DFT results

HLE16 gives the (001) surface of orthorhombic ZnO (zinc oxide) in Pnma (13.0 Å thick film) a computed E_gap of 2.57 eV. Experiment gives bulk ZnO (wurtzite, P63mc) a band gap of 3.37 eV (bulk).
DFT-HSE06 predicts that the (010) surface of monoclinic Bi3PS3 in P21/m (8.1 Å thick film) has a computed E_gap of 1.13 eV.
DFT-PBEsol predicts that a Si_Al center (next to 4 Al and 8 Ta) in orthorhombic Ta5Al3 in Cmmm (1 of 12 replaced) has a DOS within ~0.4 eV of EF of 0.581 states/eV per atom.
rVV10 gives tetragonal Cs4PtO4 in I4/m a DOS within ~0.2 eV of EF of 1.159 states/eV per atom.